Crystal; System; Theory; Remark; Result
pair of W(110) electrodes separated by amorphous HfO2; "W atom (bonded to 2 O at 2.10 to 2.33 Å and 8 W at 2.70 to 3.29 Å; in the electrode's outer plane) in a stack"; PBEsol ΔSCF on r2SCAN geometries; "atoms' shifts narrowly missed their lab check; one small model of the interface; the stack has a lower, rebuilt form"; "core-level W 4f7/2 binding energy (from the Fermi level, calibrated to one measured line) 31.53 eV; core-level W 4f binding-energy shift (relative to the mean line inside the electrode) 0.40 eV; initial-state part of the W 4f shift (relative to the mean line inside the electrode) 0.58 eV; final-state (screening) part of the W 4f shift (relative to the mean line inside the electrode) -0.18 eV"
W(110) (clean surface); ethanethiol adsorbed, 1.13 nm² supercell; rev-vdW-DF2//r2SCAN+rVV10; this method missed its lab check on desorption; molecular adsorption energy (negative if bound) -1.74 eV